Calculated properties

According to HSE06@PBE, MgCd2S3 (space group P63mc) (+2% biaxial strain in the (10-10) plane) has a calculated Eg (direct) of 2.324 eV.
According to PBEsol, CoPdFe (space group P-3m1) has a calculated bandgap energy of 0.00 eV.
At the SevenNet-l3i5 (machine-learned potential) level, Au2C3I (space group R-3m) shows an E_f of 1.70 eV atom⁻¹.
At the RPBE level, hafnium germanate (space group I41/a) (-1% uniaxial strain along [100]) (remark: doubtful) shows a hole effective mass (harmonic mean over directions) of 1.408 m_e.